DFT results

r2SCAN+rVV10 gives v_Ni[0] (6-fold site) in NbNi₅ (F4̄3m, No. 216) (supercell of 24 atoms) a N(E) within ~0.4 eV of EF of 1.027 states/eV per atom. PBEsol gives Sb_Ge in Fe₆BGe₂ (P6̄2m, No. 189) (1 of 6 replaced) a N(E) within ~0.4 eV of EF of 0.706 states/eV per atom, a spin polarization P close to the Fermi level of -52.89 %, a total magnetic moment per cell of 37.4 μ_B and a largest local spin magnetic moment μ_spin of 2.290 μ_B. LAK predicts that Ti2V13W12 (Cm) (far pair) has a N(E) within ~0.4 eV of EF of 1.038 states/eV per atom. rev-vdW-DF2 gives Y substituting for La (3-fold site) in La5Pt2Sn (Fmmm) (1 in 20) a N(E) within ~0.4 eV of EF of 1.029 states/eV per atom. HSE06 gives Co₃Ni₂Si₁₀ (I4/mmm, No. 139) a N(E) within ~0.4 eV of EF of 0.161 states/eV per atom. HSEsol predicts that Nb₅Te₄ (I4/m, No. 87) has a N(E) within ~0.4 eV of EF of 0.472 states/eV per atom. HSE06 predicts that Ir₄Ga₃Al (P4/mmm, No. 123) has a N(E) within ~0.4 eV of EF of 0.236 states/eV per atom. HSE06 predicts that Li_Cu in L12 PdCu₃ (Pm3̄m, No. 221) (doped with 4.17% lithium) has a N(E) within ~0.4 eV of EF of 0.232 states/eV per atom.